First-principles data

stepwise complex formation reaction [TiCl(H$_2$O)$_5$]²⁺ + Cl⁻ ⇌ [TiCl$_2$(H$_2$O)$_4$]⁺ + H$_2$O in aqueous medium by PBE0-D3(BJ)/SMD//B3LYP-D4 with no outer waters (remark: the same calculation in ωB97M-V/SMD missed its lab check; the method's mean absolute error on like measurements is 8.8 log units) -> log10 of the association constant at 25 °C 7.7
initially bare anatase TiO$_2$(101) surface at an adsorbed HBr coverage of 5.2 nm⁻², 1.16 nm² slab cell by r2SCAN+rVV10 -> avg. Bader partial charge, added Br on 1 Ti -0.53 e, ⟨d(Br–Ti)⟩ for added Br bonded to 1 Ti 2.441 angstrom